Simulation summary

Task: estimate the LDA result for Zr2VN3(010) surface (Immm) (4.5 Å thick) (remark: doubtful: it includes the strain energy of another functional's geometry).
Answer: surface energy 1.7 J/m2

Task: estimate the GAM result for Ni2AgAl3(11-20) surface (P3m1) (5.6 Å thick) (remark: doubtful: it includes the strain energy of another functional's geometry).
Answer: surface energy 1.9 J/m2

Q: What does r²SCAN give for Hf substituting for Sc (Hf_Sc) in ScCuGa2 (P4/mmm) (1/8 substitution)?
A: The substitution energy is 0.1 eV.

Q: What does LDA give for an atomically thin sheet of ordered Ga0.5Al0.5Se0.5S0.5 (P-3m1) (layer number N = 1) (remark: doubtful)?
A: The electron affinity is 3.8 eV.

Task: estimate the HSE06 result for a neutral I vacancy in Cs3Au2I (P4/mmm) (24-atom cell).
Answer: calculated widest gap near the Fermi level 1.917 eV and calculated gap between filled and empty levels 0.000 eV

Q: What does r²SCAN give for CoNi2Zn (I4/mmm)?
A: The net moment is 0.7 μB/atom.

Task: estimate the r2SCAN+rVV10 result for Mo2Zn9Al3 (P-3m1).
Answer: density of states within about 0.4 eV of the Fermi level 0.258 states/eV per atom

Task: estimate the TM result for Ir substituting for Li (Ir_Li) in layered lithium niobite (25% Ir doping) (remark: doubtful: the moment doesn't fit the electron count, so bands are partly filled on this k-mesh).
Answer: net spin moment of the cell 1.849 μB and largest spin moment on one atom 1.624 μB